Within HSE06, KBiTe2O8 (C2/c) is found to have a theoretical band gap Eg of 3.27 eV.

NaHgGaBr4 (C2/m) was studied in r²SCAN+rVV10, where its theoretical band gap Eg equals 2.86 eV.

Within HSE06, CdC4N2H4Cl2 (C2/m) is found to have a theoretical band gap Eg of 3.85 eV.

K4ThO4 (C2/m) was studied in r2SCAN, where its theoretical band gap Eg equals 1.71 eV.

BiScUO6 (P-31c) was studied in HSE06, where its theoretical band gap Eg equals 3.06 eV.

Within r²SCAN+rVV10, Ta2Sb2S7 (Imm2) is found to have a theoretical band gap Eg of 0.37 eV.

Within HSE06, CaLa2ZrO6 (R-3) is found to have a theoretical band gap Eg of 5.91 eV.

Rb2KLuCl6 (Fm-3m) was studied in HSE06, where its theoretical band gap Eg equals 6.23 eV.

Within HSE06, Bi2Te2O7 (C2/m) is found to have a theoretical band gap Eg of 3.64 eV.

SrAcZn2 (Fm-3m) was studied in r2SCAN, where its theoretical band gap Eg equals 0.00 eV.

Within r2SCAN, SrNbO3 (R-3c) is found to have a theoretical band gap Eg of 0.00 eV.

Within HSE06, Cu3Cr4Se8 (Imm2) is found to have a theoretical band gap Eg of 0.00 eV.

Within HSE06, CsLuZnS3 (Cmcm) is found to have a theoretical band gap Eg of 3.67 eV.

Y2MoSiO8 (I-4) was studied in HSE06, where its theoretical band gap Eg equals 3.72 eV.

Within HSE06, TlPu2Br6 (P-31m) is found to have a theoretical band gap Eg of 0.65 eV.

Within HSE06, Rb2Ag2ZrSe4 (C222) is found to have a theoretical band gap Eg of 2.55 eV.